Simulation summary

DD-r2SCAN run on BN (F-43m), C on B's site next to O on N's site, in its lowest form at each charge (remark: not checked against measurements) finished: relaxation volume (charge +1, Fermi level at the valence band top) = 1.2 Å³, relaxation volume (charge +1, Fermi level at the conduction band bottom) = 1.8 Å³, slope of the formation energy with tensile biaxial strain in the (001) plane (charge +1, Fermi level at the valence band top) = -46 meV/%, slope of the formation energy with tensile strain under uniaxial stress along [110] (charge +1, Fermi level at the valence band top, minimum over orientations) = -104 meV/%, slope of the formation energy with tensile strain under uniaxial stress along [110] (charge +1, Fermi level at the valence band top, maximum over orientations) = 57 meV/%
r²SCAN run on wurtzite gallium nitride, oxygen–cadmium complex (O_N–Cd_Ga), in its lowest form at each charge (remark: not checked against measurements) finished: relaxation volume (charge 0) = 8.1 Å³, slope of the formation energy with tensile biaxial strain in the (001) plane (charge 0) = -156 meV/%, slope of the formation energy with tensile strain under uniaxial stress along [100] (charge 0, minimum over orientations) = -53 meV/%, slope of the formation energy with tensile strain under uniaxial stress along [100] (charge 0, maximum over orientations) = -52 meV/%